Calculations on Si on Ga's site near the interface of Si3N4 on the polar faces of GaN (0.8 Å into the GaN from interface 1, the Ga face, (0001), of GaN against Si3N4) with r²SCAN (remark: one site in one model; one charge is only metastable; the same calculation in HSE06 missed its lab check) yield a +1/0 CTL relative to the GaN VBM of 2.99 eV and a 0/-1 CTL relative to the GaN VBM of 3.16 eV.